{"formula": "CdSc4InO8", "sg": "F-43m", "case": "(100) surface", "xc": "r²SCAN", "workfunction [eV]": 3.02}
{"formula": "rhombohedral barium metatitanate", "xc": "r²SCAN", "r2SCAN high-frequency relative permittivity": 5.24, "expt.": "BaTiO3 (P4mm): electronic permittivity = 5.76 (square of refractive index)"}
{"formula": "orthorhombic CsRbCdSnTe4", "sg": "I222, #23", "xc": "Boltzmann equation in r2SCAN+rVV10", "ratio of coherence conductivity κc to total lattice thermal conductivity κL at 300 K (BTE with the r2SCAN functional) [%]": 8.61, "ratio of κL in the most conductive direction to that in the least conductive at 300 K (Boltzmann transport, r²SCAN)": 1.89, "lowest directional κL at 300 K (r2SCAN, phonon BTE) [W/(m K)]": 0.64, "average phonon broadening relative to mode frequency at 300 K from the BTE with the r2SCAN functional [%]": 2.63, "average κ_lat (r2SCAN+vdW, 300 K) [W/(m K)]": 0.84}
{"formula": "tetragonal La3RuON4", "sg": "P4/mbm, #127", "case": "(001) slab", "xc": "r2SCAN+rVV10", "remark": "perhaps lowered by a distortion", "surface energy [J/m²]": 0.69}
{"formula": "Co12Pt17", "sg": "I-43m", "xc": "r²SCAN", "incompressibility [GPa]": 237}
{"formula": "tetragonal CaLaHOCl2", "sg": "P4/nmm, #129", "xc": "r²SCAN", "heat of formation [eV/atom]": -2.61}
{"formula": "TaNbC2", "sg": "P63/mmc", "xc": "r²SCAN", "incompressibility [GPa]": 324}
{"formula": "alpha-Ti", "sg": "P63/mmc", "xc": "r²SCAN", "modulus of rigidity (G) [GPa]": 54, "elastic modulus (E) [GPa]": 139, "expt.": "shear modulus = 44.8 GPa (polycrystal, 298 K), Young's modulus = 120 GPa (hcp)"}
{"formula": "PbBi2Si3O9(TeO3)", "sg": "P213", "case": "temperature: 300", "xc": "r²SCAN", "largest principal value of the lattice thermal conductivity tensor at 300 K calculated with the r²SCAN functional [W/(m K)]": 1.80, "κL (avg., isotopically pure, 300 K, r2SCAN-BTE) [W/(m K)]": 1.81, "four-phonon contribution to the total scattering rate of heat-carrying phonons at 300 K (BTE, r2SCAN) [%]": 10.9, "phonon MFP at 50% of cumulative κL at 300 K from the Boltzmann transport equation with r2SCAN [nm]": 67.9, "κL along a at 300 K (BTE, r2SCAN) [W/(m K)]": 1.80, "b-axis κl at T = 300 K obtained by solving the BTE with the r²SCAN functional [W/(m K)]": 1.80}
{"formula": "CrRuB4", "sg": "Pmma", "case": "(001) surface, no spin", "xc": "r²SCAN", "surface energy [J/m²]": 2.69}
{"formula": "rhombohedral Ga2TeSe", "sg": "R3m, #160", "xc": "r2SCAN+rVV10", "net magnetization [μB/atom]": 0.00}
{"formula": "CeOBr2", "sg": "P63/mmc", "xc": "phonons at Γ and the response to a field (r2SCAN+rVV10)", "static dielectric constant used in AMSET": 23.0, "effective polar optical phonon energy [meV]": 35}
{"formula": "Sm4Al2O9", "sg": "P21/c", "xc": "r²SCAN", "modulus of rigidity (G) [GPa]": 65, "elastic modulus (E) [GPa]": 167}
{"formula": "orthorhombic MgBe2O3", "sg": "Imm2, #44", "xc": "a fit to the RPA's screening (on r2SCAN's bands)", "inverse range of the dielectric screening [Å⁻¹]": 1.47}
{"formula": "trigonal ZrNbC2", "sg": "P-3m1, #164", "case": "spin-orbit: if heavy", "xc": "isotropic Eliashberg theory in r2SCAN", "superconducting Tc within the isotropic approximation to Eliashberg theory [K]": 9.0}
{"formula": "orthorhombic cadmium metavanadate", "sg": "Pbcn, #60", "xc": "r2SCAN+U", "modulus of rigidity (G) [GPa]": 48, "elastic modulus (E) [GPa]": 129}